Computed values

With vdW-DF3-opt1, we obtain for krypton in P6_3/mmc (at 1 GPa) a lowest optical phonon at the zone centre (negative if imaginary) of 37.30 cm⁻¹. With HSE06, we obtain for GaAl3P2Sb2 in R3m a formation energy of -0.38 eV/atom.